Calculated properties

Task: estimate the hybrid DFT (HSE06) result for a neutral Mg vacancy (VMg) in GaMg₃Ca₂ [#166] (24-atom supercell).
Answer: density of states within about 0.4 eV of the Fermi level 0.517 states/eV per atom

Q: What does OFR2 give for the (100) surface of Ga₅Hf₂ [#127] (d_slab = 14.0 Å)?
A: The density of states within about 0.2 eV of the Fermi level is 0.677 states/eV per atom.

Q: What does hybrid DFT (HSE06) give for Pb incorporated on the In sublattice (PbIn) (site 2 of 2) in Al₅In₂As₅Sb₂ [#8] (1/6 substitution) (remark: doubtful: it includes the strain energy of another functional's geometry)?
A: The substitution energy is 1.60 eV.

Task: estimate the DFT (PBEsol) result for Ni substituting for Pd in BaPdCuGa2 [Cmme] (1 in 6).
Answer: density of states within about 0.4 eV of the Fermi level 0.559 states/eV per atom